Compound; Case; Functional; Remark; Shortest Al(adsorbate)-H(surface) bond length [Å]; Largest change in Al–H bond distance upon adsorption [Å]
AlHMe2 adsorbed on Si(100)-(2×1), with one H on each dimer atom; coverage 0.85 per nm², intact; r2SCAN+rVV10; at best metastable, as a reacted form is lower in r2SCAN+rVV10; 2.18; 0.021